Calculated properties

amorphous In-Ga-Zn-O (In:Ga:Zn = 3:1:2), In atom (bonded to 5 O at 2.02 to 2.30 Å), defect-free, melt-quenched sample 1 by LAK on r2SCAN geometries (remark: such values missed their lab check, which had only other elements; a learned potential made the glass) => ¹¹⁵In quadrupolar coupling constant C_Q -251 MHz
a-InGaZnO<sub>4</sub> (low density, 5.53 g/cc), In atom (bonded to 5 O at 2.04 to 2.30 Å), defect-free, melt-quenched sample 1 by HSE06 on r2SCAN geometries (remark: such values missed their lab check, which had only other elements; a learned potential made the glass) => ¹¹⁵In quadrupolar coupling constant C_Q -299 MHz
amorphous In-Ga-Zn-O (In:Ga:Zn = 4:2:3), In atom (bonded to 5 O; to 6 O without the defect; 2.55 Å from the defect) at an O vacancy holding one H (charge +1; as H on metal; the missing O was bonded to 1 In, 1 Ga and 1 Zn; nearest metals Ga at 1.9 Å, Zn at 2.3 Å, In at 2.6 Å, Zn at 3.0 Å and In at 3.5 Å) by r2SCAN meta-GGA (remark: such values missed their lab check, which had only other elements; a learned potential made the glass; the sign means little, as η is near 1) => ¹¹⁵In quadrupolar coupling constant C_Q -172 MHz, EFG tensor asymmetry 0.91
amorphous indium zinc oxide with an atomic In:Zn ratio of 1:2, In atom (with a share of the trapped electrons; neighbours O at 2.13, 2.14, 2.25 and 2.31 Å; nearest metal In at 3.00 Å; 4.82 Å from the defect) at an O vacancy holding one H (charge -1; as H on metal; the missing O was bonded to 2 In and 2 Zn; nearest metals Zn at 1.9 Å, Zn at 2.0 Å, In at 2.2 Å, In at 2.4 Å and Zn at 3.3 Å) by r2SCAN meta-GGA (remark: such values missed their lab check, which had only other elements; a learned potential made the glass; it may ionize in a larger cell; metals trap two of the electrons, and in HSE06 such forms are almost never as stable as charge +1) => ¹¹⁵In quadrupolar coupling constant C_Q 258 MHz, EFG tensor asymmetry 0.48
amorphous In-Ga-Zn-O (In:Ga:Zn = 2:1:1), In atom (bonded to 4 O and 1 H; to 5 O without the defect; 1.94 Å from the defect) at an O vacancy holding one H (charge +1; as H on metal; the missing O was bonded to 3 In and 1 Zn; nearest metals Zn at 1.9 Å, In at 2.1 Å, In at 2.5 Å, In at 2.6 Å and Zn at 3.5 Å) by r2SCAN meta-GGA (remark: such values missed their lab check, which had only other elements; a learned potential made the glass) => ¹¹⁵In quadrupolar coupling constant C_Q 217 MHz, EFG tensor asymmetry 0.84
amorphous In-Ga-Zn-O (In:Ga:Zn = 2:2:1), In atom (bonded to 6 O at 2.07 to 2.38 Å), defect-free, melt-quenched sample 4 by HSE06 on r2SCAN geometries (remark: such values missed their lab check, which had only other elements; a learned potential made the glass) => ¹¹⁵In quadrupolar coupling constant C_Q 301 MHz
amorphous In-Ga-Zn-O (In:Ga:Zn = 1:2:1), In atom (bonded to 5 O; 2.62 Å from the defect) at an O vacancy holding two H (charge +2; as one H on metal and a hydroxyl; the missing O was bonded to 1 Ga and 3 Zn; nearest metals Zn at 1.8 Å, Zn at 1.9 Å, Zn at 2.1 Å, Ga at 2.4 Å and In at 3.4 Å) by HSE06 on r2SCAN geometries (remark: such values missed their lab check, which had only other elements; a learned potential made the glass) => ¹¹⁵In quadrupolar coupling constant C_Q 191 MHz
amorphous In-Ga oxide (In:Ga = 2:1), In atom (bonded to 6 O at 2.10 to 2.38 Å), defect-free, quenched sample 2 by HSE06 on r2SCAN geometries (remark: such values missed their lab check, which had only other elements; a learned potential made the glass) => ¹¹⁵In quadrupolar coupling constant C_Q -240 MHz
amorphous In-Ga-Zn-O (In:Ga:Zn = 4:1:1), In atom (bonded to 5 O; 3.09 Å from the defect) at interstitial H (charge -1; as H on metal; nearest metals In at 1.7 Å, In at 2.1 Å, In at 3.1 Å, Ga at 3.2 Å and Ga at 3.4 Å) by HSE06 on r2SCAN geometries (remark: such values missed their lab check, which had only other elements; a learned potential made the glass; usually not the lowest form at this charge) => ¹¹⁵In quadrupolar coupling constant C_Q 237 MHz
amorphous In-Ga-Zn-O (In:Ga:Zn = 1:3:6), In atom (bonded to 5 O; to 6 O without the defect; 2.74 Å from the defect) at an O vacancy (charge 0; the missing O was bonded to 1 In, 2 Ga and 1 Zn; nearest metals Ga at 1.7 Å, Ga at 1.7 Å, Zn at 1.8 Å, In at 2.7 Å and Ga at 3.2 Å) by HSE06 on r2SCAN geometries (remark: such values missed their lab check, which had only other elements; a learned potential made the glass) => ¹¹⁵In quadrupolar coupling constant C_Q 290 MHz
amorphous In-Ga-Zn-O (In:Ga:Zn = 10:1:1), In atom (bonded to 4 O; 2.94 Å from the defect) at interstitial H (charge +1; as a hydroxyl; nearest metals In at 2.5 Å, In at 2.7 Å, Zn at 2.7 Å, In at 2.9 Å and In at 3.1 Å) by r2SCAN meta-GGA (remark: such values missed their lab check, which had only other elements; a learned potential made the glass) => ¹¹⁵In quadrupolar coupling constant C_Q -72 MHz, EFG tensor asymmetry 0.41
amorphous In-Ga-Zn-O (In:Ga:Zn = 5:1:3), In atom (bonded to 5 O; 3.61 Å from the defect) at interstitial H (charge -1; as H on metal; nearest metals Zn at 1.7 Å, In at 1.9 Å, In at 2.9 Å, Zn at 3.1 Å and In at 3.5 Å) by r2SCAN meta-GGA (remark: such values missed their lab check, which had only other elements; a learned potential made the glass; usually not the lowest form at this charge; includes a lasting rearrangement of the glass; the sign means little, as η is near 1) => ¹¹⁵In quadrupolar coupling constant C_Q 70 MHz, EFG tensor asymmetry 0.98
amorphous indium gallium oxide with an atomic In:Ga ratio of 3:1, In atom (bonded to 5 O and 1 H; to 6 O without the defect; 1.97 Å from the defect) at an O vacancy holding one H (charge -1; as H on metal; the missing O was bonded to 2 In and 2 Ga; nearest metals Ga at 2.0 Å, In at 2.2 Å, In at 2.4 Å, Ga at 2.5 Å and Ga at 3.3 Å) by HSE06 on r2SCAN geometries (remark: such values missed their lab check, which had only other elements; a learned potential made the glass; it may ionize in a larger cell; metals trap two of the electrons, and in HSE06 such forms are almost never as stable as charge +1; includes a lasting rearrangement of the glass) => ¹¹⁵In quadrupolar coupling constant C_Q -167 MHz
amorphous In<sub>2</sub>O<sub>3</sub> (a-In<sub>2</sub>O<sub>3</sub>), In atom (bonded to 5 O at 2.04 to 2.18 Å), defect-free, melt-quenched sample 2 by r2SCAN with semicore states (remark: such values missed their lab check, which had only other elements; a learned potential made the glass) => ¹¹⁵In quadrupolar coupling constant C_Q 302 MHz
amorphous In-Zn oxide (In:Zn = 1:1), In atom (bonded to 6 O at 2.09 to 2.28 Å), defect-free, quenched sample 3 by r2SCAN with semicore states (remark: such values missed their lab check, which had only other elements; a learned potential made the glass; the sign means little, as η is near 1) => ¹¹⁵In quadrupolar coupling constant C_Q -139 MHz